| Formula | Symmetry | System | Theory | Remark | Result |
|---|---|---|---|---|---|
| hexagonal NbW4CrN6 | P-6m2 | - | DFT-r2SCAN | not the ground state | density of states within about 0.4 eV of the Fermi energy 0.448 states/eV per atom; spin polarization ratio near the Fermi energy 4.00 %; largest atomic spin magnetic moment 3.023 μ_B |
| ScCu2Si2 | I4/mmm | - | DFT-PBEsol | - | density of states within about 0.4 eV of the Fermi energy 0.249 states/eV per atom |
| tetragonal Nb5Mo | P4/mmm | Ti-on-Nb substitution (Ti_Nb) (site 1 of 3), 1 out of 20 | OFR2 | - | density of states within about 0.4 eV of the Fermi energy 1.252 states/eV per atom |
| cubic CaLaPdCu | F-43m | Lu-on-La substitution (Lu_La), 1 out of 8 | BLYP | - | density of states within about 0.4 eV of the Fermi energy 0.664 states/eV per atom |
| TaNbSn4 | I4/mcm | - | MS-PBEl | - | density of states within about 0.4 eV of the Fermi energy 0.569 states/eV per atom |
| monoclinic Ir3Ni5Si8 | Cm | Pt-on-Ir substitution (Pt_Ir) (6-fold site), 1 out of 6 | DFT (LDA) | - | density of states within about 0.4 eV of the Fermi energy 0.255 states/eV per atom |
| monoclinic ordered Sn0.5Ge6.5C | Cm | - | GFN1-xTB (tight binding) | - | density of states within about 0.4 eV of the Fermi energy 0.133 states/eV per atom |
| orthorhombic Ni6GaAl5 | Cmmm | neutral Al vacancy (V_Al) (site 3 of 3), 36-site supercell | optPBE-vdW | - | density of states within about 0.4 eV of the Fermi energy 0.491 states/eV per atom |
| tetragonal Mg2Sc2Au2AgZn | P-4m2 | - | DFT-PBEsol | - | density of states within about 0.4 eV of the Fermi energy 0.521 states/eV per atom |
| NiPS | Pca21 | neutral Ni vacancy, 24-atom cell | DFT-r2SCAN | - | density of states within about 0.4 eV of the Fermi energy 0.447 states/eV per atom |
| tetragonal NiSe2 | I4_1/amd | - | DFT-PBEsol | - | density of states within about 0.4 eV of the Fermi energy 0.514 states/eV per atom |
| tetragonal Nb5Au2 | I4/mmm | - | DFT-HSE06 | - | density of states within about 0.4 eV of the Fermi energy 0.731 states/eV per atom |
| trigonal Nb10Si7 | P-31m | - | r2SCAN-L | - | density of states within about 0.4 eV of the Fermi energy 0.499 states/eV per atom |
| tetragonal Ti6Ga2N | P4/mmm | neutral Ga vacancy (V_Ga), 36-site supercell | v2-sregTM | - | density of states within about 0.4 eV of the Fermi energy 1.006 states/eV per atom |
| hexagonal Sc6MnAs2 | P-62m | neutral H at an interstitial site (H_i), 27-site supercell | r2SCAN+rVV10 | - | density of states within about 0.4 eV of the Fermi energy 0.798 states/eV per atom |
| hexagonal WTiMo2Te8 | P-6m2 | I-on-Te substitution (I_Te) (site 1 of 4), 1 out of 24 | r2SCAN+rVV10 | - | density of states within about 0.4 eV of the Fermi energy 0.349 states/eV per atom |
| monoclinic Y3Ni7Ge4 | C2/m | neutral Ni-on-Ge antisite (Ni_Ge) (6-fold site), 28-site supercell | DFT-HSE06 | - | density of states within about 0.4 eV of the Fermi energy 0.476 states/eV per atom |
| monoclinic Sc5SiS5 | C2/m | Lu-on-Sc substitution (Lu_Sc) (site 1 of 3), 1 out of 20 | r2SCAN+SOC | - | density of states within about 0.4 eV of the Fermi energy 0.219 states/eV per atom |
| SrAg4Zn | P-6m2 | - | DFT-HSE06 | - | density of states within about 0.4 eV of the Fermi energy 0.353 states/eV per atom |
| trigonal Co2AgCu3 | P3m1 | - | DFT (LDA) | - | density of states within about 0.4 eV of the Fermi energy 0.552 states/eV per atom; spin polarization ratio near the Fermi energy -42.57 %; largest atomic spin magnetic moment 1.703 μ_B |
| orthorhombic TaW5Mo6 | Immm | - | vdW-DF3-opt2 | - | density of states within about 0.4 eV of the Fermi energy 0.509 states/eV per atom |
| monoclinic Ta2NbCN2 | Cm | W-on-Ta substitution (W_Ta) (site 2 of 4), 1 out of 12 | DFT-HSE06 | - | density of states within about 0.4 eV of the Fermi energy 0.314 states/eV per atom |
| tetragonal Mn2Ga5 | P4/mbm | Cu-on-Mn substitution (Cu_Mn), 1 out of 12 | DFT-r2SCAN | - | density of states within about 0.4 eV of the Fermi energy 0.395 states/eV per atom; spin polarization ratio near the Fermi energy 2.68 %; total magnetic moment per cell 28.81 μ_B; largest atomic spin magnetic moment 3.196 μ_B |
| tetragonal TiPd2 | I4/mmm | Au-on-Ti substitution (Au_Ti), 20% Au doping | DFT-r2SCAN | - | density of states within about 0.4 eV of the Fermi energy 0.605 states/eV per atom |
| tetragonal MnRh2In | P4/mmm | -1% biaxial strain in the (001) plane | DFT-PBEsol | - | density of states within about 0.4 eV of the Fermi energy 0.625 states/eV per atom; spin polarization ratio near the Fermi energy 63.94 %; largest atomic spin magnetic moment 3.520 μ_B |
| ZrGaSe | P4/nmm | neutral Se-on-Ga antisite, 24-atom cell | r2SCAN-L | - | density of states within about 0.4 eV of the Fermi energy 0.311 states/eV per atom |
| trigonal HfPd2P2 | P-3m1 | neutral Pd vacancy (V_Pd), 30-site supercell | LAK | - | density of states within about 0.4 eV of the Fermi energy 0.539 states/eV per atom |
| monoclinic HfPt2NiSi4 | Pm | Ag-on-Pt substitution (Ag_Pt) (9-fold site), 1 out of 8 | DFT-PBEsol | - | density of states within about 0.4 eV of the Fermi energy 0.364 states/eV per atom |
| monoclinic Mn2Ag2AsS6 | C2/m | - | DFT (LDA) | not the ground state | density of states within about 0.4 eV of the Fermi energy 0.569 states/eV per atom; spin polarization ratio near the Fermi energy -40.13 %; largest atomic spin magnetic moment 2.370 μ_B |
| orthorhombic Sr2PtZn7 | C222 | Al-on-Zn substitution (Al_Zn) (site 4 of 5), 1 out of 21 | DFT-PBEsol | - | density of states within about 0.4 eV of the Fermi energy 0.449 states/eV per atom |
| tetragonal Hf4VC5 | I4/mmm | - | DFT-PBEsol | - | density of states within about 0.4 eV of the Fermi energy 0.302 states/eV per atom |
| tetragonal Cr3NAs | I4/mcm | - | DFT-HSE06 | - | density of states within about 0.4 eV of the Fermi energy 0.350 states/eV per atom; spin polarization ratio near the Fermi energy 60.13 %; largest atomic spin magnetic moment 3.162 μ_B |